With harmonic transition-state theory on r²SCAN+rVV10//rev-vdW-DF2, we obtain for H loss from Si2H6* to give SiH3SiH2* and H* on the Si-terminated (10-12) facet of TaSi2 already carrying 15.7 F adatoms per nm² (1.53 nm² surface supercell) (remark: the same calculation in rev-vdW-DF2 missed its lab check on clean surfaces' barriers; the layer has a lower arrangement that the search missed; the surface itself rearranges; counts from the reactant's rearranged layer; the search may have missed a lower arrangement of the layer; may include a further rebuilding of the surface) a log10 of the reactive sticking coefficient at 300 °C, neglecting site blocking by the layer of -6.3.
Calculations on the reaction CH3OH* → CH3O* + H* on Mo(110) precovered with 2.9 (CH3)3CN per nm² (1.75 nm² cell) with harmonic transition-state theory on optB88-vdW//rev-vdW-DF2 (remark: the same calculation in rev-vdW-DF2 missed its lab check on clean surfaces' barriers; any barrier to entering the layer is left out) yield a log10 of the reactive sticking coefficient at 300 °C, neglecting site blocking by the layer of -0.4.
Calculations on the reaction Ti(N(CH3)2)2Cl2* → Ti(N(CH3)2)2Cl* + Cl* on Al-terminated γ-TiAl(110) precovered with 5.8 C2H5 per nm² (1.37 nm² surface supercell) with harmonic transition-state theory on optB88-vdW//rev-vdW-DF2 (remark: the same calculation in rev-vdW-DF2 missed its lab check on clean surfaces' barriers; the barrier may be too high, as the path starts above the reactants' lowest state; the surface itself rearranges; the program warned about an electronic state; the layer rearranges into a higher form than its reference, and a lower one may exist; may include a further rebuilding of the surface; may be too fast, as any rise to the separated fragments isn't counted) yield a log10 of the reactive sticking coefficient at 300 °C, neglecting site blocking by the layer of -11.1.
With harmonic transition-state theory on optB88-vdW//rev-vdW-DF2, we obtain for the reaction SiH3N(CH3)2* → SiH2N(CH3)2* + H* on Si-terminated Mo3Si(110) precovered with 14.8 F per nm² (1.35 nm² cell) (remark: the same calculation in rev-vdW-DF2 missed its lab check on clean surfaces' barriers; the surface itself rearranges; counts from the reactant's rearranged layer; the top may be too high, as its layer is in a higher form than the reactant's; may include a further rebuilding of the surface; any barrier to entering the layer is left out; the saddle is mainly another motion than the bond's breaking; may be too fast, as any rise to the separated fragments isn't counted) a log10 of the reactive sticking coefficient at 300 °C, neglecting site blocking by the layer of -8.3.
With harmonic transition-state theory on optB88-vdW//rev-vdW-DF2, we obtain for the reaction Ru(CH2CHCH2)2(cod)* → Ru(CH2CHCH2)(CH2CHCH)(cod)* + H* on Ru(0001) precovered with 10.1 H per nm² (1.59 nm² cell, cod: 1,5-cyclooctadiene) (remark: the same calculation in rev-vdW-DF2 missed its lab check on clean surfaces' barriers; the search may have missed a lower arrangement of the layer; the barrier may be too low, as DFT didn't follow the whole path; any barrier to entering the layer is left out; may be too fast, as any rise to the separated fragments isn't counted) a log10 of the reactive sticking coefficient at 300 °C, neglecting site blocking by the layer of 0.0.
With harmonic transition-state theory on optB88-vdW//rev-vdW-DF2, we obtain for the reaction CoCp(CO)2* → CoCp(CO)* + CO* on Co/Si-terminated CoSi(100) precovered with 6.4 Cl per nm² (1.56 nm² surface supercell) (remark: the same calculation in rev-vdW-DF2 missed its lab check on clean surfaces' barriers; the barrier may be too high, as the path starts above the reactants' lowest state; any barrier to entering the layer is left out; may be too fast, as any rise to the separated fragments isn't counted) a log10 of the reactive sticking coefficient at 300 °C, neglecting site blocking by the layer of -3.4.
With harmonic transition-state theory on rev-vdW-DF2, we obtain for the reaction IrCp(CO)2* → IrCp(CO)* + CO* on Ir(111) precovered with 5.0 O per nm² (1.61 nm² surface supercell) (remark: this method missed its lab check on clean surfaces' barriers; may be too fast, as any rise to the separated fragments isn't counted) a log10 of the reactive sticking coefficient at 300 °C, neglecting site blocking by the layer of 0.0.
Calculations on the reaction AlH(CH3)2* → AlH(CH3)* + CH3* on Al-terminated Al3Ta(110) precovered with 17.9 Ta per nm² (1.4 nm² cell) with harmonic transition-state theory on RPBE//rev-vdW-DF2 (remark: the barrier may be too high, as the path starts above the reactants' lowest state; further bonds break past the saddle) yield a log₁₀ of the surface reaction probability per collision from the gas phase at 300 °C of 0.0.
Calculations on Rh(acac)3* → Rh(acac)2* + acac* on C2H5-modified Rh(111) (C2H5 coverage 3.2 nm⁻²) (1.57 nm² cell, acac: acetylacetonate) with harmonic transition-state theory on RPBE//rev-vdW-DF2 (remark: any barrier to entering the layer is left out; DFT didn't follow the whole path; may be too fast, as any rise to the separated fragments isn't counted) yield a log10 of the reactive sticking coefficient at 300 °C, neglecting site blocking by the layer of -54.9.
With harmonic transition-state theory on RPBE//rev-vdW-DF2, we obtain for the dissociation of adsorbed Al(C2H5)3 into adsorbed Al(C2H5)2 and C2H5 on the Al/Rh-terminated RhAl(110) surface already bearing 4.0 C2H5 per nm² (1.01 nm² surface supercell) (remark: the barrier may be too high, as the path starts above the reactants' lowest state; the layer rearranges into a higher form than its reference, and a lower one may exist; the saddle is mainly another motion than the bond's breaking; may be too fast, as any rise to the separated fragments isn't counted) a log10 of the reactive sticking coefficient at 300 °C, neglecting site blocking by the layer of -29.0.
Calculations on H loss from SiH2I2* to give SiHI2* and H* on the Si-terminated (10-12) facet of NbSi2 already carrying 16.3 F adatoms per nm² (1.53 nm² surface supercell) with harmonic transition-state theory on r²SCAN+rVV10//rev-vdW-DF2 (remark: the same calculation in rev-vdW-DF2 missed its lab check on clean surfaces' barriers; the layer has a lower arrangement that the search missed; the surface itself rearranges; the layer rearranges into a higher form than its reference, and a lower one may exist; may include a further rebuilding of the surface; only an estimate, as no saddle converged) yield a log10 of the reactive sticking coefficient at 300 °C, neglecting site blocking by the layer of -19.9.
Calculations on H loss from Ni(CH2CHCH2)2* to give Ni(CH2CHCH2)(CH2CHCH)* and H* on the Si-terminated (111) facet of NiSi2 already carrying 7.8 Cl adatoms per nm² (1.15 nm² surface supercell) with harmonic transition-state theory on optB88-vdW//rev-vdW-DF2 (remark: the same calculation in rev-vdW-DF2 missed its lab check on clean surfaces' barriers; the surface itself rearranges; the layer rearranges into a higher form than its reference, and a lower one may exist; may be too fast, as any rise to the separated fragments isn't counted) yield a log10 of the reactive sticking coefficient at 300 °C, neglecting site blocking by the layer of -16.4.
Calculations on Si2Cl6* dissociation to SiCl2SiCl3* + Cl* over F-precovered (13.2 nm⁻²), Si-terminated C54-TiSi2(111) (1.36 nm² surface supercell) with harmonic transition-state theory on optB88-vdW//rev-vdW-DF2 (remark: the same calculation in rev-vdW-DF2 missed its lab check on clean surfaces' barriers; the layer has a lower arrangement that the search missed; the surface itself rearranges; counts from the reactant's rearranged layer; the top may be too high, as its layer is in a higher form than the reactant's; the search may have missed a lower arrangement of the layer; may include a further rebuilding of the surface; the layer is metastable; the barrier may be too low, as DFT didn't follow the whole path; may be too fast, as any rise to the separated fragments isn't counted) yield a log10 of the reactive sticking coefficient at 300 °C, neglecting site blocking by the layer of -9.4.
Calculations on the reaction Pt(CH2CHCH2)2* → Pt(CH2CHCH2)(CH2CHCH)* + H* on Si-terminated PtSi(011) (axes b < a < c) precovered with 3.8 CH3 per nm² (1.58 nm² surface supercell) with harmonic transition-state theory on RPBE//rev-vdW-DF2 (remark: the barrier may be too high, as the path starts above the reactants' lowest state; the layer rearranges into a higher form than its reference, and a lower one may exist; the barrier may be too low, as DFT didn't follow the whole path; may be too fast, as any rise to the separated fragments isn't counted) yield a log10 of the reactive sticking coefficient at 300 °C, neglecting site blocking by the layer of -14.6.
Calculations on the reaction Si2H6* → 2 SiH3* on Ni/Si-terminated NiSi(111) precovered with 1.9 (EtCp) per nm² (1.54 nm² surface supercell) with harmonic transition-state theory on RPBE//rev-vdW-DF2 (remark: the barrier may be far too high, as the top wasn't joined to the reactant; any barrier to entering the layer is left out; no saddle, as the path falls straight to the products) yield a log10 of the reactive sticking coefficient at 300 °C, neglecting site blocking by the layer of -15.3.
With harmonic transition-state theory on rev-vdW-DF2, we obtain for I loss from SiH2I2* to give SiH2I* and I* on the Si-terminated (112) facet of tetragonal-phase MoSi2 already covered by 5.6 I adatoms per nm² (1.24 nm² surface supercell) (remark: this method missed its lab check on clean surfaces' barriers; the barrier may be far too high, as the path may not begin at the reactant's lowest pose; the surface itself rearranges; the layer rearranges into a higher form than its reference, and a lower one may exist; the search may have missed a lower arrangement of the layer) a log10 of the reactive sticking coefficient at 300 °C, neglecting site blocking by the layer of -11.6.
With harmonic transition-state theory on r²SCAN+rVV10//rev-vdW-DF2, we obtain for the reaction AlH(CH3)2* → AlH(CH3)* + CH3* on Al/Ni-terminated NiAl(110) precovered with 3.0 (EtCp) per nm² (1.64 nm² surface supercell) (remark: the same calculation in rev-vdW-DF2 missed its lab check on clean surfaces' barriers; the saddle has no imaginary mode on a rigid slab; any barrier to entering the layer is left out) a log10 of the reactive sticking coefficient at 300 °C, neglecting site blocking by the layer of 0.0.
With harmonic transition-state theory on rev-vdW-DF2, we obtain for adsorbed HI splitting into H* and I* on the Al/Ir-terminated IrAl (110) facet precovered with 4.9 I per nm² (1.02 nm² surface supercell) (remark: this method missed its lab check on clean surfaces' barriers; any barrier to entering the layer is left out) a log10 of the reactive sticking coefficient at 300 °C, neglecting site blocking by the layer of 0.0.
Calculations on H loss from SiH3N(CH3)2* to give SiH2N(CH3)2* and H* on the Si-terminated (111) facet of CoSi2 already carrying 5.4 Co adatoms per nm² (1.12 nm² surface supercell) with harmonic transition-state theory on optB88-vdW//rev-vdW-DF2 (remark: the same calculation in rev-vdW-DF2 missed its lab check on clean surfaces' barriers; no saddle was found on the path; may be too fast, as any rise to the separated fragments isn't counted) yield a log₁₀ of the surface reaction probability per collision from the gas phase at 300 °C of 0.0.
Calculations on the reaction Sc(MeCp)3* → Sc(cyclo[C(CH2)CHCHCHCH])(MeCp)2* + H* on Al/Sc-terminated Al3Sc(111) precovered with 6.9 H per nm² (2.03 nm² surface supercell) with harmonic transition-state theory on optB88-vdW//rev-vdW-DF2 (remark: the same calculation in rev-vdW-DF2 missed its lab check on clean surfaces' barriers; the barrier may be too high, as the path starts above the reactants' lowest state; the search may have missed a lower arrangement of the layer; any barrier to entering the layer is left out; may be too fast, as any rise to the separated fragments isn't counted) yield a log10 of the reactive sticking coefficient at 300 °C, neglecting site blocking by the layer of -6.1.
With harmonic transition-state theory on r²SCAN+rVV10//rev-vdW-DF2, we obtain for the reaction Cu(dmap)2* → Cu(dmap)* + dmap* on Al-terminated θ-CuAl2(001) precovered with 10.9 O per nm² (1.83 nm² cell, dmap: 1-dimethylamino-2-propoxide) (remark: the same calculation in rev-vdW-DF2 missed its lab check on clean surfaces' barriers; the layer has a lower arrangement that the search missed; the surface itself rearranges; the layer rearranges into a higher form than its reference, and a lower one may exist) a log10 of the reactive sticking coefficient at 300 °C, neglecting site blocking by the layer of 0.0.
Calculations on the reaction Ru(chd)(CO)3* → Ru(chd)(CO)2* + CO* on Al-terminated RuAl(100) precovered with 14.9 Al per nm² (1.61 nm² cell, chd: 1,3-cyclohexadiene) with harmonic transition-state theory on optB88-vdW//rev-vdW-DF2 (remark: the same calculation in rev-vdW-DF2 missed its lab check on clean surfaces' barriers; the saddle has no imaginary mode on a rigid slab; the layer is metastable; may be too fast, as any rise to the separated fragments isn't counted) yield a log₁₀ of the surface reaction probability per collision from the gas phase at 300 °C of 0.0.
Calculations on HCl* dissociation into Cl* and H* on F-precovered, Si-terminated tetragonal WSi2(112) (12.1 F/nm²) (1.24 nm² surface supercell) with harmonic transition-state theory on RPBE//rev-vdW-DF2 (remark: the layer has a lower arrangement that the search missed; the surface itself rearranges; the layer rearranges into a higher form than its reference, and a lower one may exist; the search may have missed a lower arrangement of the layer; may include a further rebuilding of the surface; the saddle is mainly another motion than the bond's breaking) yield a log10 of the reactive sticking coefficient at 300 °C, neglecting site blocking by the layer of -13.6.